Calculated properties

Formula & Symmetry & Theory & Remark & Energy of mixing from Zr2TiPtS8 and Hf2TiPtS8 in the P2/m structure [meV/atom] \\
\hline
HfZrTiPtS$_8$ & No. 10 & PBEsol0 & doubtful: it includes the strain energy of another functional's geometry & 0.188 \\